Within r2SCAN, ordered Zr0.5Ti0.5Si (#31) is found to have a colour CIELAB (L*) of 75, a colour CIELAB (a*) of 0.00, a colour CIELAB (b*) of 5 and a colour CIELAB (C*) of 5.